Simulation summary

With DFT (PBEsol), we obtain for Li2Al2SSe3 [C2] a K_0 of 41 GPa.

With r2SCAN meta-GGA, we obtain for AlZr [P4/nmm] (with the lattice vectors of MgZr) a mean Fermi velocity ⟨v_F⟩ of 3.217 10⁵ m/s and a ρλ perpendicular to the c-axis of 12.65 10⁻¹⁶ Ω m².

With PET-OMAD-S+D3(BJ) (machine-learned potential), we obtain for Cs3RbBr4 [Cmmm] a K_0 of 15 GPa.

Calculations on RbBaSbCl6 [P312] with r²SCAN+rVV10 yield a computed min. direct gap of 3.841 eV.

With r2SCAN meta-GGA, we obtain for HfSnO4 [Pmn21] a min. optical phonon freq. at Γ (imag. as negative) of 89.47 cm-1, a mean high-frequency relative permittivity of 5.409 and a n_∞ (orientational average) of 2.326.

With HSE06 hybrid DFT, we obtain for Sn2HgZn3Te6 [P3m1] a volume per atom of 34.7 Å³/atom.

With vdW-DF2, we obtain for Na3Sr3AsSb2 [P-62m] (at 4.5 GPa) a computed min. direct gap of 1.249 eV.

With HSE06 hybrid DFT, we obtain for Sr3CaBr8 [I4/mmm] (under uniaxial strain of +3% in the [001] direction) (remark: without LO-TO splitting) a highest phonon wavenumber at q = 0 (without LO–TO splitting) of 150 cm-1.

With HSE06 hybrid DFT, we obtain for Rh3Sn [I4/mmm] (remark: doubtful: it includes the strain energy of another functional's geometry) a formation enthalpy of -0.41 eV/atom.

Calculations on Al5NPAs3 [Cm] with DFT (PBEsol) yield a formation enthalpy of -0.53 eV/atom.

With DFT (PBEsol), we obtain for B8 magnesium telluride (ε_biax = +3% in the (11-20) plane) a strain energy E_s of 12.65 meV per atom and a mean in-plane normal stress in the tension-positive convention of 2.549 GPa.

Calculations on TiNb5 [C2/m] with DFT (PBEsol) (remark: without LO-TO splitting) yield a highest phonon wavenumber at q = 0 (without LO–TO splitting) of 211 cm-1.